DFT results

Me2S2 adsorbed on bare Cu(111), coverage 1.14 per nm², intact / rev-vdW-DF2 (remark: at best metastable, as a reacted form is lower in r2SCAN+rVV10) / shortest bond from adsorbate S to surface Cu 2.34 Å